compound  symmetry  case  method  result
Sb2S2Te  R3m  -  SevenNet-0+D3(BJ) (machine-learned potential)  K$_0$ 37 GPa
Sc3Au2CuZn3  P-62m  (10-10) surface, 6.1 Å film  r2SCAN meta-GGA  work function Φ 3.5 eV